{"formula": "CaZnAs", "sg": "C2/m", "xc": "SG4", "computed electronic band gap [eV]": 0.32}
{"formula": "Ta6Ru5Rh", "sg": "C2/m", "case": "(1 1 0)-oriented surface, 8.1 Å film", "xc": "HSE06", "computed electronic band gap [eV]": 0.00}
{"formula": "Zr2Fe3Si", "sg": "P6_3/mmc", "case": "(10-10)-oriented surface, 4.3 Å film", "xc": "HISS", "computed electronic band gap [eV]": 0.00}
{"formula": "GeC2N4", "sg": "Pn-3m", "xc": "r2SCAN", "computed electronic band gap [eV]": 5.04}
{"formula": "UIr3", "sg": "Pm-3m", "case": "(1 1 1)-oriented surface, 11.6 Å film", "expt.": "bulk UIr3 (AuCu3 type, Pm-3m): band gap 0 eV (a metal, no gap)", "xc": "PBEsol", "computed electronic band gap [eV]": 0.00}
{"formula": "HgZn3S3Se", "sg": "R3m", "case": "(11-20)-oriented surface, 3.9 Å film", "xc": "HSE06", "computed electronic band gap [eV]": 3.16}
{"formula": "Mg2HfZn3", "case": "(101) slab, about 12 Å thick ({310} on the underlying cubic axes)", "xc": "HSE12+SOC", "computed electronic band gap [eV]": 0.00}
{"formula": "cobalt arsenic sulfide (CoAsS)", "sg": "Pmn2_1", "case": "(0 1 0)-oriented surface, 18.1 Å film", "expt.": "bulk CoAsS (cobaltite, Pca21): band gap 0.75 eV (298 K)", "xc": "HISS", "computed electronic band gap [eV]": 0.00}
{"formula": "magnesium boronitride (Mg3BN3)", "sg": "P6_3/m", "case": "(0001)-oriented surface, 6.7 Å film", "xc": "MVS", "computed electronic band gap [eV]": 2.79}
{"formula": "Y2CuSe", "sg": "Cmcm", "xc": "PBEsol", "computed electronic band gap [eV]": 0.00}
{"formula": "GdFe2B2", "sg": "I4/mmm", "case": "(100) surface, 3.6 Å film", "xc": "PBEsol+SOC", "computed electronic band gap [eV]": 0.00}
{"formula": "LaCu2P2", "sg": "I4/mmm", "case": "(1 0 1)-oriented surface, 11.0 Å film", "xc": "HISS", "computed electronic band gap [eV]": 0.00}
{"formula": "LaPdZnGe2", "sg": "I-4m2", "xc": "PBEsol", "computed electronic band gap [eV]": 0.00}
{"formula": "Ga2SSeTe", "sg": "Cc", "case": "(0 1 0)-oriented surface, 13.7 Å film", "xc": "sX-LDA", "computed electronic band gap [eV]": 1.35}
{"formula": "silicon(II) sulfide (SiS)", "sg": "Cmc2_1", "xc": "HSE06+D3(BJ)", "computed electronic band gap [eV]": 0.65}
{"formula": "Mn2B", "sg": "Fddd", "case": "(010) surface, 3.5 Å film", "expt.": "bulk Mn2B (phase not stated): band gap 0 eV (a metal, no gap)", "xc": "HSE06", "computed electronic band gap [eV]": 0.00}
{"formula": "Sr2Au2Bi", "case": "(110) slab, about 14 Å thick (on the ordered crystal's own axes)", "xc": "HISS", "computed electronic band gap [eV]": 0.00}
{"formula": "Rb2MgI4", "sg": "I4/mmm", "xc": "evGW@r2SCAN", "computed electronic band gap [eV]": 5.55}
{"formula": "Zr4NbZn5", "sg": "P4/mmm", "case": "(1 1 0)-oriented surface, 9.5 Å film", "xc": "HSE06", "computed electronic band gap [eV]": 0.00}
{"formula": "AgAl", "sg": "P4/mmm", "case": "(1 0 0)-oriented surface, 12.8 Å film", "xc": "PBEsol", "computed electronic band gap [eV]": 0.00}
{"formula": "cadmium(II) oxide (CdO)", "sg": "I4/mcm", "case": "(1 1 0)-oriented surface, 10.8 Å film", "expt.": "bulk CdO (Fm-3m): optical gap 2.5 eV (direct)", "xc": "N12-SX", "computed electronic band gap [eV]": 1.23}
{"formula": "TiMn2Ga3", "sg": "Cmmm", "case": "(1 0 0)-oriented surface, 7.6 Å film", "xc": "r2SCAN", "remark": "doubtful", "computed electronic band gap [eV]": 0.00}
{"formula": "InGa2AlP4", "sg": "P3m1", "case": "(11-20)-oriented surface, 5.9 Å film", "xc": "HSE06", "computed electronic band gap [eV]": 1.84}
{"formula": "CdHg4S2Se3", "sg": "I-4m2", "xc": "r2SCAN", "computed electronic band gap [eV]": 0.00}
{"formula": "BaPt2CuAu2", "sg": "Cccm", "xc": "PBEsol", "computed electronic band gap [eV]": 0.00}
{"formula": "CaRhCoP2", "sg": "I-4m2", "case": "(100) surface, 7.8 Å film", "xc": "HSE06", "computed electronic band gap [eV]": 0.00}
{"formula": "Cu2CdGeSTe3", "sg": "Cm", "xc": "BEEF-vdW", "remark": "doubtful: the gap is so narrow that the bands may be crossed or inverted", "computed electronic band gap [eV]": 0.07}
{"formula": "CoPt2Ni9", "sg": "P-3m1", "xc": "HSE06", "computed electronic band gap [eV]": 0.00}
{"formula": "strontium trisulfide (SrS3)", "sg": "Aea2", "case": "(1 0 0)-oriented surface, 16.9 Å film", "xc": "optB88-vdW", "computed electronic band gap [eV]": 0.93}
{"formula": "cesium magnesium triiodide (CsMgI3)", "sg": "P6_3/mmc", "expt.": "band gap 4.8 eV (CsNiCl3 type, approximate value)", "xc": "HSE06", "computed electronic band gap [eV]": 4.17}
{"formula": "NbW4", "sg": "C2/m", "case": "(100) surface, 13.0 Å film", "xc": "HSE03", "computed electronic band gap [eV]": 0.00}
{"formula": "AuAg5", "sg": "P-62m", "xc": "r2SCAN", "computed electronic band gap [eV]": 0.00}